{"compound": "gas-phase dissociation GeCl3(OiPr)⁻ → GeCl3 + OiPr⁻", "method": "ωB97M-V//ωB97X-D3(BJ)", "remark": "not checked against measurements", "dissociation energy at 0 K [eV]": 3.60}
{"compound": "breakup of the free negative ion WClBr₂⁻ into WBr₂ and Cl⁻ fragments", "method": "ωB97M-V//ωB97X-D3(BJ)", "remark": "not checked against measurements", "dissociation energy at 0 K [eV]": 2.89}